Hf5 Ti3 V4 Zr4 (I4mm); PET-OMat-S (machine-learned potential); lowest optical phonon at the zone centre (negative if imaginary): -49.08 cm⁻¹
BaSiN2 (I-42d); MACE-MPA-0 (machine-learned potential); lowest optical phonon at the zone centre (negative if imaginary): 84.61 cm⁻¹
Co2 La2 O5 (Pbam); MACE-MPA-0 (machine-learned potential) (remark: doubtful: it relaxed to a cell whose proportions differ from the given one's by over 8%); lowest optical phonon at the zone centre (negative if imaginary): 36.77 cm⁻¹
Mn2 Ni1 Sn1 (P4/mmm); hybrid DFT (HSE06); lowest optical phonon at the zone centre (negative if imaginary): 91.92 cm⁻¹